DFT results

Task: estimate the HSE06 result for MgZnSe2 (#39).
Answer: formation energy -1.13 eV/atom

Task: estimate the r2SCAN result for Cu6InO8 (#225) (remark: doubtful: two programs disagree under PBEsol).
Answer: formation energy -0.91 eV/atom